Simulation summary

Task: estimate the DD-PBE0 on HSE06 geometries result for the titanium–zirconium complex (TiAl–ZrAl) in wurtzite aluminum nitride (charge 0, spin 1, about Cs symmetry, nucleus: Al with 4 N at 1.88 to 1.91 Å, 3.02 Å from the atom with the most spin, mean of 2 alike) (remark: the ground state is unsure; the isotropic part lacks core polarization).
Answer: isotropic ²⁷Al hyperfine coupling a 5.22 MHz and axial ²⁷Al hyperfine coupling b (A∥ = a + 2b) 0.52 MHz